First-principles data

A surface Cu atom (bonded to 9 Cu, and to Sn of the adsorbate; 0.1 Å below the adsorbate-free surface's top heavy atom) beside reacted SnBr4 (split into Br2Sn (on Cu) and 2 × Br (on Cu)) on pristine copper (111) substrate (coverage 1.14 per nm²) was studied in r2SCAN ΔSCF on r2SCAN+rVV10 geometries (remark: its lab check passed, but had no case like this; other products may be lower), where its Cu 2p3/2 XPS peak position on a Fermi-referenced binding-energy scale calibrated with one measured line equals 933.02 eV, its XPS chemical shift of Cu 2p3/2 from the substrate component equals 0.21 eV, its Cu 2p3/2 XPS shift due to initial-state effects, measured from the substrate's own peak equals 0.23 eV and its screening component of the substrate-referenced copper 2p3/2 binding-energy shift equals -0.02 eV.